Simulation summary

With an optimally tuned hybrid (PBE-based), we obtain for 3R-CuAlO<sub>2</sub> a tuned SR EXX fraction of 25.9 % and a ⟨r²⟩ − ⟨r⟩² of the Wannier function used for tuning of 0.92 Å².

With an optimally tuned hybrid (PBE-based), we obtain for KCuZrS<sub>3</sub> (Cmcm) a tuned SR EXX fraction of 28.2 % and a ⟨r²⟩ − ⟨r⟩² of the Wannier function used for tuning of 2.32 Å².

Calculations on BaWN<sub>3</sub> (P2<sub>1</sub>/c) with an optimally tuned hybrid (PBE-based) yield a tuned SR EXX fraction of 13.7 % and a ⟨r²⟩ − ⟨r⟩² of the Wannier function used for tuning of 2.47 Å².

Calculations on Bi<sub>2</sub>(SeO<sub>3</sub>)<sub>2</sub>(SeO<sub>4</sub>) (C2/c) with an optimally tuned hybrid (PBE-based) yield a tuned SR EXX fraction of 24.6 % and a ⟨r²⟩ − ⟨r⟩² of the Wannier function used for tuning of 0.91 Å².

Calculations on AlGeSe3 (P-31m) with an optimally tuned hybrid (PBE-based) yield a tuned SR EXX fraction of 32.6 % and a ⟨r²⟩ − ⟨r⟩² of the Wannier function used for tuning of 2.55 Å².

With an optimally tuned hybrid (PBE-based), we obtain for TlGaTe2 (I4/mcm) a tuned SR EXX fraction of 25.5 % and a ⟨r²⟩ − ⟨r⟩² of the Wannier function used for tuning of 5.78 Å².

With an optimally tuned hybrid (PBE-based), we obtain for KCu<sub>2</sub>NbS<sub>4</sub> (Ama2) a tuned SR EXX fraction of 26.7 % and a ⟨r²⟩ − ⟨r⟩² of the Wannier function used for tuning of 2.23 Å².

With an optimally tuned hybrid (PBE-based), we obtain for SbSe<sub>2</sub> (C2/m) a tuned SR EXX fraction of 23.1 % and a ⟨r²⟩ − ⟨r⟩² of the Wannier function used for tuning of 3.78 Å².